Computed values

Within r2SCAN (on a learned potential's structures, which DFT didn't relax again where its forces were small, with any size correction from that potential's own relaxations), Gd3Ga5O12 [Ia-3d] (ion: O, by: vacancy, charge: 0, directions: 3) is found to have an activation barrier for 3D O migration via the vacancy mechanism (cell charge q = 0) of 2.42 eV.